Simulation summary

crystal; symmetry; system; functional; remark; result
hexagonal Ba3BO3As; No. 194; vacant Ba site, Wyckoff 4f, x = 1/3, y = 2/3, z = 0.6; r2SCAN with HSE06 band edges; further charges may be stable; "ZPL energy for electron capture by the -1 charge state 1.68 eV; E_rel (e⁻ capture at q = -1) 0.31 eV; mean phonon energy E_ph for capture of an electron by the -1 charge state 33 meV; lower bound on the HR factor for electron capture at charge -1 9.4; classical electron capture barrier ΔE_b (initial charge -1) 1.49 eV; luminescence peak if a centre of charge -1 captures an electron radiatively 1.37 eV"
MgSi2B12; Pnma; Si vacancy, site 4c at 0.08 0.25 0.87; r2SCAN with HSE06 band edges; -; "ZPL energy for electron capture by the 0 charge state 1.42 eV; E_rel (e⁻ capture at q = 0) 0.23 eV; mean phonon energy E_ph for capture of an electron by the 0 charge state 61 meV; lower bound on the HR factor for electron capture at charge 0 3.7; classical electron capture barrier ΔE_b (initial charge 0) 1.59 eV; luminescence peak if a centre of charge 0 captures an electron radiatively 1.20 eV"
orthorhombic Mg5Rb2As4; No. 63; As self-interstitial; r2SCAN+rVV10 with HSE06 band edges; -; "ZPL energy for electron capture by the 0 charge state 0.87 eV; E_rel (e⁻ capture at q = 0) 0.34 eV; mean phonon energy E_ph for capture of an electron by the 0 charge state 32 meV; lower bound on the HR factor for electron capture at charge 0 10.7; classical electron capture barrier ΔE_b (initial charge 0) 0.21 eV; luminescence peak if a centre of charge 0 captures an electron radiatively 0.53 eV"
beta-lithium orthotantalate; -; Li self-interstitial; r2SCAN with HSE06 band edges; -; "zero-phonon transition energy for hole capture by the q = 0 defect 4.98 eV; lattice relaxation energy for hole capture by the 0 charge state 1.37 eV; mean phonon energy of the q → q + 1 hole-capture transition with q = 0 66 meV; lower limit on the Huang–Rhys factor for hole capture by a center of charge 0 20.7; classical NMP hole-capture barrier (initial charge state 0) 2.36 eV; free-to-bound emission peak (radiative hole capture, initial q = 0) 3.60 eV"
TiSnO4; Cm; Al on Sn's site, site 2a at 0.68 0 0.15; r2SCAN with HSE06 band edges; -; "ZPL energy for electron capture by the 0 charge state 3.09 eV; E_rel (e⁻ capture at q = 0) 1.20 eV; mean phonon energy E_ph for capture of an electron by the 0 charge state 56 meV; lower bound on the HR factor for electron capture at charge 0 21.5; classical electron capture barrier ΔE_b (initial charge 0) 0.75 eV; luminescence peak if a centre of charge 0 captures an electron radiatively 1.89 eV"
wurtzite beryllium selenide; No. 186; Cu interstitial defect; r2SCAN with HSE06 band edges; -; "zero-phonon transition energy for hole capture by the q = 0 defect 3.03 eV; lattice relaxation energy for hole capture by the 0 charge state 0.37 eV; mean phonon energy of the q → q + 1 hole-capture transition with q = 0 52 meV; lower limit on the Huang–Rhys factor for hole capture by a center of charge 0 7.1; classical NMP hole-capture barrier (initial charge state 0) 4.82 eV; free-to-bound emission peak (radiative hole capture, initial q = 0) 2.66 eV"
3R-CuYO2; -; Cu self-interstitial; r2SCAN with HSE06 band edges; -; "zero-phonon transition energy for hole capture by the q = 0 defect 2.51 eV; lattice relaxation energy for hole capture by the 0 charge state 0.59 eV; mean phonon energy of the q → q + 1 hole-capture transition with q = 0 43 meV; classical NMP hole-capture barrier (initial charge state 0) 1.55 eV; free-to-bound emission peak (radiative hole capture, initial q = 0) 1.92 eV; FWHM at room temperature of the luminescence from hole capture by a centre of charge 0 0.46 eV"
brannerite-type ZnV2O6; C2/m; Si on V's site; r2SCAN with HSE06 band edges; further charges may be stable; "ZPL energy for electron capture by the 0 charge state 2.54 eV; E_rel (e⁻ capture at q = 0) 0.97 eV; mean phonon energy E_ph for capture of an electron by the 0 charge state 64 meV; lower bound on the HR factor for electron capture at charge 0 15.3; classical electron capture barrier ΔE_b (initial charge 0) 0.63 eV; luminescence peak if a centre of charge 0 captures an electron radiatively 1.57 eV"
rhombohedral ErKO2; No. 166; vacant O site; r2SCAN with HSE06 band edges; further charges may be stable; "ZPL energy for electron capture by the +2 charge state 3.08 eV; E_rel (e⁻ capture at q = +2) 0.92 eV; mean phonon energy E_ph for capture of an electron by the +2 charge state 44 meV; lower bound on the HR factor for electron capture at charge +2 20.7; classical electron capture barrier ΔE_b (initial charge +2) 1.28 eV; luminescence peak if a centre of charge +2 captures an electron radiatively 2.16 eV"
tetragonal InZn2CuSe4; No. 121; H interstitial defect; r2SCAN with HSE06 band edges; further charges may be stable; "zero-phonon transition energy for hole capture by the q = -1 defect 1.13 eV; lattice relaxation energy for hole capture by the -1 charge state 0.64 eV; mean phonon energy of the q → q + 1 hole-capture transition with q = -1 9 meV; lower limit on the Huang–Rhys factor for hole capture by a center of charge -1 73.4; classical NMP hole-capture barrier (initial charge state -1) 0.09 eV; free-to-bound emission peak (radiative hole capture, initial q = -1) 0.49 eV"
rhombohedral indium(III) oxide; -; substitutional Mg impurity at the In site; r2SCAN with HSE06 band edges; further charges may be stable; "ZPL energy for electron capture by the 0 charge state 1.72 eV; E_rel (e⁻ capture at q = 0) 1.01 eV; mean phonon energy E_ph for capture of an electron by the 0 charge state 43 meV; lower bound on the HR factor for electron capture at charge 0 23.4; classical electron capture barrier ΔE_b (initial charge 0) 0.12 eV; luminescence peak if a centre of charge 0 captures an electron radiatively 0.70 eV"
clinopyroxene zinc metasilicate; -; substitutional Al impurity at the Si site; r2SCAN with HSE06 band edges; further charges may be stable; "ZPL energy for electron capture by the 0 charge state 3.88 eV; E_rel (e⁻ capture at q = 0) 1.14 eV; mean phonon energy E_ph for capture of an electron by the 0 charge state 64 meV; lower bound on the HR factor for electron capture at charge 0 18.0; classical electron capture barrier ΔE_b (initial charge 0) 1.64 eV; luminescence peak if a centre of charge 0 captures an electron radiatively 2.74 eV"